Compound  Symmetry  System  Theory  Remark  Substitutional energy [eV]
monoclinic CdZn5Se4Te2  Cm  substitutional Au impurity at the Zn site (site 5 of 5), 1 in every 15 substituted  PET-MAD-S 1.6 (machine-learned potential)  -  2.09
Pt3Al  I4/mcm  Ta substituting for Pt (site 1 of 2), 1 in 24  r²SCAN  -  -0.43
tetragonal Ca3HfPd4  P4/mmm  substitutional Ti impurity at the Hf site, 1 in every 4 substituted  r2SCAN+SOC  -  0.55
Ru2B3  P63/mmc  Cr substituting for Ru, 1 in 16  r²SCAN  -  0.42
monoclinic ordered In0.5Ga0.5P0.375As0.625  Pm  substitutional Bi impurity at the As site (site 3 of 5), 1 in every 10 substituted  r²SCAN  -  1.31
Mn8N  Fm-3m  P substituting for N, 1 in 4  PET-OMat-S (machine-learned potential)  -  2.27
kesterite-type CZGeS  -  substitutional As impurity at the Ge site, 1 in every 4 substituted  r²SCAN  -  1.70
tetragonal Y2CuGa  P4/mmm  substitutional Hg impurity at the Ga site, 1 in every 8 substituted  r²SCAN  -  0.27
orthorhombic sodium triniobate (NaNb3O8)  Pmmn  substitutional Cl impurity at the O site (site 4 of 5), 1 in every 32 substituted  GGA-PBEsol  -  4.00
hexagonal Co5Ge3  P6_3/mcm  substitutional Zn impurity at the Ge site, 1 in every 12 substituted  r²SCAN  -  -0.21
cubic Rb2NaTiF6  Fm-3m  substitutional O impurity at the F site, 1 in every 24 substituted  r2SCAN+D3(BJ)  doubtful: the cells may differ in a second way, such as a distortion that only some of them made, so their differences needn't come from the stated change  -0.72
InGa3Se4  Pmm2  Sb substituting for Se (site 2 of 4), 1 in 16  N12  doubtful: it includes the strain energy of another functional's geometry  2.02
orthorhombic PtCu  Pmc2_1  substitutional Pd impurity at the Pt site (next to 9 Cu and 3 Pt), 1 in every 12 substituted  GGA-PBEsol  -  0.05
Ti4Pt3NiGe4  Amm2  As substituting for Ge (next to 4 Pt), 1 in 8  SOGGA11  doubtful: it includes the strain energy of another functional's geometry  0.61
trigonal Ge3Si8C  P3m1  substitutional As impurity at the Si site (site 5 of 8), 1 in every 32 substituted  r²SCAN  -  0.07
orthorhombic lanthanum gallium oxide  -  substitutional Al impurity at the Ga site, 1 in every 8 substituted  vdW-DF-cx  doubtful: it includes the strain energy of another functional's geometry  -3.19
tetragonal WPt6In  P4/mmm  substitutional Cd impurity at the In site, 1 in every 4 substituted  HSE  -  0.19
Sc3Bi2Se  C2/m  Mo substituting for Bi (site 2 of 3), 1 in 12  HSE  -  2.51
hexagonal Sc4ZnC2Bi  P-6m2  substitutional W impurity at the Sc site (site 2 of 2), 1 in every 16 substituted  HSE  doubtful: it includes the strain energy of another functional's geometry  1.07
InGa2Al2P5  I-4m2  Cd substituting for Ga, 1 in 6  optB88-vdW  doubtful: it includes the strain energy of another functional's geometry  1.47
monoclinic Ba2Cd2As3  C2/m  substitutional Zn impurity at the Cd site (site 2 of 2), 1 in every 12 substituted  PET-OMat-S (machine-learned potential)  -  0.03
tellurium(VI) oxide (TeO3)  -  substitutional Cl impurity at the O site in a sheet, 1 in every 24 substituted  SevenNet-0 (machine-learned potential)  -  1.02
tetragonal MgAg2SnTe4  I-4  substitutional Ga impurity at the Sn site, 1 in every 5 substituted  r2SCAN+SOC  doubtful: it includes the strain energy of another functional's geometry  -0.17
orthorhombic Pd2B  Pnnm  substitutional Mg impurity at the Pd site, 1 in every 16 substituted  HSE  doubtful: it includes the strain energy of another functional's geometry  0.49